Calculated properties

Formula	Method	Result
CHCC on Ru(0001)	rev-vdW-DF2	sum of net atomic Bader charges over the adsorbate -0.84 e; ΔWF on adsorption, 1.02 nm² per adsorbate -0.23 eV; highest-frequency harmonic mode of the adsorbate 3044 cm⁻¹
CH3CH2C(O)CCCHCHC adsorbed on Mo(321)	rev-vdW-DF2	sum of net atomic Bader charges over the adsorbate -2.80 e; ΔWF on adsorption, 1.11 nm² per adsorbate -0.33 eV; highest-frequency harmonic mode of the adsorbate 3029 cm⁻¹